BiTiTe$_2$ (P$\bar{6}$m2); PBEsol; volume 28 Å³/atom
ZnAgCuSiSTe$_3$ (P1), -1.6% biaxial strain in the (001) plane; r2SCAN; volume 25 Å³/atom